First-principles data

Q: What does HSE06 give for rhombohedral ordered CdSe₀.₅Te₀.₅ (R-3m)?
A: The calculated energy gap is 0.00 eV.

Q: What does r2SCAN give for tetragonal CdSnSe₂ (P4/mmm)?
A: The density of states within about 0.2 eV of the Fermi energy is 0.160 states/eV per atom and the average Fermi velocity is 7.803 10⁵ m/s.

Q: What does MS2 give for CuPt-ordered Ga₀.₅Al₀.₅As (at 1 GPa)?
A: The calculated minimum direct band gap is 1.363 eV.

Task: estimate the PET-MAD-S 1.6 (machine-learned potential) result for rhombohedral RbScTe₂ (R-3m).
Answer: average volume per atom 34.2 Å^3/atom

Task: estimate the LDA result for AlVO4 (F-43m) (+2% biaxial strain in the (001) plane, other dimensions held).
Answer: calculated minimum direct band gap 3.443 eV

Q: What does SevenNet-0 (machine-learned potential) give for NiRh2Zn3 (P4/mmm)?
A: The bulk modulus B is 176 GPa.

Q: What does PET-MAD-S 1.6 (machine-learned potential) give for Mg2ZnBi2 (P3m1) (remark: without LO-TO splitting)?
A: The maximum zone-center phonon frequency (no LO-TO splitting) is 255 cm-1.

Q: What does OFR2 give for cubic MgTiCuZn (F-43m) (at 5 GPa)?
A: The average volume per atom is 14.2 Å^3/atom.